First-principles data

Crystal; Symmetry; System; Method; Remark; Result
TiSi; Pnma; Br migration by the interstitial mechanism, at rest Br takes a site of Si and pushes that atom out, in the fastest direction, along [010]; PBEsol + harmonic transition-state theory on rescaled r2SCAN geometries and vibrations; "not checked against measurements; the lowest interstitial has a host atom off its site, which may take a high barrier to reach; in the undisturbed crystal it would dissolve less, bind to vacancies more strongly and perhaps move faster; the small cell strains the interstitial, raising its energy; the small cell strains the saddle, raising its energy; one saddle of the network is mostly a move of host atoms, with an assumed prefactor; most of the impurity would be trapped at vacancies, so a measured diffusivity would be lower; reaching this path from the most stable site may cost more"; "log10 of the diffusivity in m²/s (100 °C) -26.2; log10 of the diffusivity in m²/s (400 °C) -17.7; log10 of the diffusivity in m²/s (800 °C) -13.8; activation energy of diffusion (Arrhenius slope at 400 °C) 1.41 eV; log10 of the diffusion prefactor D0 in m²/s (400 °C) -7.1"
tetragonal (P42/nmc) Hf0.5Zr0.5O2 with Sr on 3.12% of the cation sites and compensating vacancies on 1.56% of the O sites; -; clamped to the polar phase's (111) plane at 0% biaxial strain, in its own lowest orientation, one quasi-random Zr16Hf15SrO63 cell; DFT (LDA); the same calculation in r2SCAN+rVV10 missed its lab check; energy relative to the polar Pca21 film 25.8 meV per formula unit